DFT results

## TaCu₂ScO₆ [R3]
DFT (PBEsol) results
remark: doubtful
bulk modulus: 185 GPa

## SnGe [P6₃mc]
PET-OMAD-S (machine-learned potential) results
bulk modulus: 48 GPa

## Zr2Ta2C3 [C2/m]
MACE-MPA-0 (machine-learned potential) results
bulk modulus: 223 GPa

## YPt2Al [P63/mmc]
r2SCAN meta-GGA results
bulk modulus: 138 GPa

## CaPbY4O8 [F-43m]
HSE06 hybrid DFT results
bulk modulus: 119 GPa

## Mg2Zn3S2Te3 [R3m]
PET-MAD-S 1.6 (machine-learned potential) results
bulk modulus: 49 GPa

## ZnLi₃Co₈Ge₄ [I4/mmm]
DFT (PBEsol) results
bulk modulus: 139 GPa

## MnCo4Ge6 [I-42m]
r2SCAN meta-GGA results
bulk modulus: 146 GPa

## RuVHf₂ [P4/mmm]
DFT (PBEsol) results
remark: not the ground state
bulk modulus: 166 GPa

## Pd₄Fe₃ [C2/m]
r2SCAN meta-GGA results
bulk modulus: 175 GPa

## CoMgGe [P4/nmm]
r2SCAN meta-GGA results
bulk modulus: 104 GPa

## Pd₂Ru₅Si₂Ge₂ [P3m1]
PET-OMat-S (machine-learned potential) results
bulk modulus: 179 GPa